We ran DFT (r2SCAN) on the Sc-Ru-Pd compound Sc2RuPd [Fm-3m] (on the lattice of Sc2RuNi) and found that its average nearest-neighbor distance is 2.749 Å and its Pd-site bond length averaged over the 8 nearest neighbours is 2.749 Å.

We ran DFT (PBEsol) on the Co-Ni-Al compound CoNi2Al [P4/mmm] (on the lattice of CoNi2Ga) and found that its average nearest-neighbor distance is 2.484 Å and its Al-site bond length averaged over the 12 nearest neighbours is 2.498 Å.

We ran DFT (r2SCAN) on the zirconium lead carbide Zr3PbC [Cmcm] (on the lattice of Zr3GaC) and found that its average nearest-neighbor distance is 2.408 Å and its Pb-site bond length averaged over the 8 nearest neighbours is 2.958 Å.

We ran r2SCAN+rVV10 on ScGe2InTe5 [P3m1] (on the lattice of ScGe2BiTe5) and found that its average nearest-neighbor distance is 2.918 Å and its In-site bond length averaged over the 6 nearest neighbours is 3.030 Å.

When TaTiCo2 [P4/mmm] (-4.5% uniaxial strain along [001], other dimensions held) is calculated with DFT (r2SCAN), the average nearest-neighbor distance is 2.566 Å, the smallest first-neighbour distance of tantalum is 2.566 Å and the d_max from Ta to its first coordination shell is 3.084 Å.

When the Hf-Nb-Mo compound Hf2NbMo3 [R-3m] (+2% biaxial strain in the (0001) plane, other dimensions held) is calculated with DFT (r2SCAN), the average nearest-neighbor distance is 2.880 Å, the smallest first-neighbour distance of niobium is 2.724 Å and the d_max from Nb to its first coordination shell is 2.724 Å.

When Hf2Ir2Co2GaAl [P-4m2] (-2.4% biaxial strain in the (001) plane, other dimensions held) is calculated with DFT (PBEsol), the average nearest-neighbor distance is 2.611 Å, the smallest first-neighbour distance of iridium is 2.606 Å and the d_max from Ir to its first coordination shell is 2.627 Å.

When the Mn-Ni compound Mn5Ni [Amm2] (+3% uniaxial strain along [010], other dimensions held) is calculated with DFT (r2SCAN), the average nearest-neighbor distance is 2.426 Å, the smallest first-neighbour distance of manganese is 2.412 Å and the d_max from Mn to its first coordination shell is 2.525 Å.